FeN2 (space group Pnnm), Ni substituting for Fe, 1 in 8 | BLYP | density of states N(E) averaged over approximately EF ± 0.4 eV: 0.719 states/eV per atom
TiCu₃ (space group Pmmn, no. 59) | SOGGA | density of states N(E) averaged over approximately EF ± 0.4 eV: 0.592 states/eV per atom
YNi₅B₂ (space group Immm, no. 71), Hf substituting for Y (Hf_Y), 1 in 4 | PBEsol | density of states N(E) averaged over approximately EF ± 0.4 eV: 0.530 states/eV per atom
Zr₅RuSb₃ (space group P6₃/mcm, no. 193) | TASK | density of states N(E) averaged over approximately EF ± 0.4 eV: 0.685 states/eV per atom
Mg₁₄MnBi (space group P-6m2, no. 187), Ca substituting for Mg (Ca_Mg) (next to 2 Bi and 10 Mg), 1 in 42 | PBEsol | density of states N(E) averaged over approximately EF ± 0.4 eV: 0.495 states/eV per atom | spin polarisation near the Fermi level: -18.48 % | total magnetic moment per cell: 10.35 μB | largest single-site spin moment (m_max): 3.803 μB
Rh₇Ni (space group Fm-3m, no. 225), neutral Rh vacancy defect (Vac_Rh) (next to 2 Ni and 10 Rh), 32-atom cell | OFR2 | density of states N(E) averaged over approximately EF ± 0.4 eV: 1.427 states/eV per atom | spin polarisation near the Fermi level: -1.70 % | largest single-site spin moment (m_max): 0.832 μB
Sr2Pd4CuGe3 (space group C222), Fe substituting for Pd (site 2 of 3), 1 in 12 | r2SCAN | density of states N(E) averaged over approximately EF ± 0.4 eV: 0.484 states/eV per atom | spin polarisation near the Fermi level: -0.91 % | total magnetic moment per cell: 2.288 μB | largest single-site spin moment (m_max): 2.706 μB
LaAg₈Cu₄ (space group C2/m, no. 12) | r2SCAN+SOC | density of states N(E) averaged over approximately EF ± 0.4 eV: 0.343 states/eV per atom
Nb13Au3 (space group Pmmm), neutral Au-on-Nb antisite (site 3 of 6), 32-atom cell | optPBE-vdW | density of states N(E) averaged over approximately EF ± 0.4 eV: 1.033 states/eV per atom
PdAuSn₄ (space group P4/mmm, no. 123) | r2SCAN+D3(BJ) | density of states N(E) averaged over approximately EF ± 0.4 eV: 0.394 states/eV per atom
A15 V₃Pd (space group Pm-3n, no. 223), Au substituting for Pd (Au_Pd), 1 in 8 | PBEsol | density of states N(E) averaged over approximately EF ± 0.4 eV: 1.343 states/eV per atom
CaPd₄Ga₂Al (space group R-3m, no. 166), neutral Pd vacancy defect (Vac_Pd) (14-fold site), 32-atom cell | PBEsol | density of states N(E) averaged over approximately EF ± 0.4 eV: 0.369 states/eV per atom
Ni₉ZnGa₂ (space group P4/mmm, no. 123), neutral Ni vacancy defect (Vac_Ni) (site 3 of 4), 48-atom cell | r2SCAN | density of states N(E) averaged over approximately EF ± 0.4 eV: 0.758 states/eV per atom | spin polarisation near the Fermi level: -51.28 % | total magnetic moment per cell: 12.86 μB | largest single-site spin moment (m_max): 0.551 μB
U2Co2In (space group P4/mbm), Y substituting for U, 1 in 12 | LDA+SOC | density of states N(E) averaged over approximately EF ± 0.4 eV: 1.756 states/eV per atom
Mo3P (space group I-42m), Se substituting for P, 25% Se | optB86b-vdW | density of states N(E) averaged over approximately EF ± 0.4 eV: 0.746 states/eV per atom
Al₃NAsSb (space group Cm, no. 8), neutral Al vacancy defect (Vac_Al) (site 1 of 6), 36-atom cell | HSE06 | density of states N(E) averaged over approximately EF ± 0.4 eV: 0.119 states/eV per atom